When cleavage through a sheet of interstitial He in the (100) plane of molybdenum in Im-3m, #229 (2.52 He atoms/nm² (1 per 4 primitive surface cells), charge-neutral supercell, cleaved between atomic layers 1.58 Å apart) is calculated with r²SCAN+rVV10 on r²SCAN geometries (remark: not checked against measurements; r2SCAN probably overstates the clean faces' magnetism), the change in relaxed ideal work of fracture per He atom (energy at the new surface minus that in the bulk, negative if embrittling) is -5.33 eV, the change in relaxed work of separation ΔW$_{sep}$/W$_{sep}$,0 relative to the pure crystal is -28.7 % and the relaxed W$_{sep}$ (total for the two surfaces) is 5.33 J m⁻².